First-principles data

La2WO6 [R-3] | GGA-PBE | lowest optical phonon at the zone centre (negative if imaginary) 64.86 cm⁻¹ | mean electronic relative permittivity 3.876 | long-wavelength refractive index (mean over directions) 1.969 | birefringence (extraordinary less ordinary index) 0.150
Pt3La4O10 [#139] | GGA-PBE (remark: doubtful) | density of states within about 0.4 eV of the Fermi level 0.142 states/eV per atom
NbSeTe [#156] | PBE+D3(BJ) | lattice constant a 3.517 Å | lattice constant c 25.57 Å | density 7.262 g/cm³ | mean distance to the nearest neighbour 2.671 Å
wurtzite gallium phosphide, under uniaxial strain of +1.2% in the [11-20] direction | rVV10 | energy relative to the unstrained cell 1.171 meV/atom | uniaxial stress, positive in tension 1.513 GPa
ordered Sr0.5Ca0.5HfO3 [#44] | SevenNet-l3i5+D3(BJ) (machine-learned potential) | volume 13 Å³ per atom
SnSSe [P3m1] | PBE+D3(BJ) | bulk modulus 34 GPa
rutile hafnium oxide [#136], under uniaxial strain of +1% in the [110] direction | GLLB-SC | hole mass (harmonic mean over directions) 2.148 m_e
PdCo [#123] | GGA-PBEsol | density 10.77 g/cm³ | mean distance to the nearest neighbour 2.618 Å | lattice constant a 2.631 Å | lattice constant c 3.683 Å | mean distance from the Pd site to its 12 nearest neighbours 2.622 Å
Li5In3O4 [#3] | vdW-DF-cx (remark: doubtful: it includes the strain energy of another functional's geometry) | formation energy -1.3 eV per atom
GaIn3N4 [P3m1], +5.4% shear strain between [11-20] and [0001] | PET-MAD-S 1.6 (machine-learned potential) | energy relative to the unstrained cell 7.056 meV/atom | shear stress 2.864 GPa
PtZrSi2 [#26], under uniaxial strain of -1% in the [010] direction | PET-OMAD-S (machine-learned potential) | volume 16 Å³ per atom
Al2B4N3P3 [#38] | LAK | electron effective mass 0.65 electron masses